* PdMoHf2 (space group Fm-3m, No. 225): DFT (PBEsol) (remark: without LO-TO splitting) highest-frequency Γ mode without LO–TO splitting 193 1/cm
* Ga3PtTa2 (space group R-3m, No. 166): DFT (r2SCAN) mean atomic volume 15.4 Å^3/atom
* MgZnCd2Te4 (space group Cm), +3% biaxial strain in the (010) plane: hybrid DFT (HSE06) calculated min. direct gap 1.621 eV
* AuRb2Cs2IBr2 (space group Cmmm, No. 65): DFT (PBEsol) mean atomic volume 45.6 Å^3/atom
* CaZrSb (space group P4/nmm): DFT (r2SCAN) calculated VBM–CBM gap 0.00 eV
* Ag3VS3Se (space group R3m): LDA+U mean atomic volume 24.7 Å^3/atom
* RhCo3Pt2 (space group P2/m): AM05 electronic DOS in a window of about ±0.2 eV centered on the Fermi energy 1.320 states/eV per atom, electron spin polarization in an energy window around E_F -39.73 %, largest local spin magnetic moment μ_spin 1.802 μB
* AlKCs2Cl6 (space group Fm-3m, No. 225): hybrid DFT (HSE06) calculated VBM–CBM gap 6.04 eV